Calculated properties

| Formula | Symmetry | Case | Theory | Remark | Electron effective mass [m_e] |
|---|---|---|---|---|---|
| trigonal CuP₂SbSe₆ | P3̄1c | - | PBE+D3(BJ) | - | 0.13 |
| cubic CaTiO₃ | Pm3̄m | at the lattice parameters of CaSnO₃ | DFT (r2SCAN) | - | 0.69 |
| rhombohedral La₂ScAlO₆ | R3̄ | -0.8% biaxial strain parallel to (0001) | BLYP | doubtful | 3.42 |
| orthorhombic ordered WS₁.₅Te₀.₅ | Imm2 | uniaxial [100] strain of +1% | rev-vdW-DF2 | doubtful: the gap is so narrow that the bands may be inverted | 0.43 |